Q: What does PBE give for GdPaO4 in I41/amd?
A: The theoretical energy gap is 2.6 eV.

Task: estimate the r2SCAN+rVV10 result for tetragonal MoNd$_{2}$O$_{6}$ in I4$_{1}$/acd, tetragonal (remark: 4f levels left out).
Answer: theoretical energy gap 2.8 eV